Computed values

Formula & Symmetry & Case & Theory & Average nearest-neighbor distance [angstrom] & Smallest first-neighbour distance of selenium [angstrom] & Maximum distance from Se to its first-shell neighbors [angstrom] \\
\hline
tetragonal Pb₃S₂Se & No. 139 & (001) plane strained biaxially by +1%, remaining dimensions unchanged & PBEsol & 2.951 & 3.018 & 3.043 \\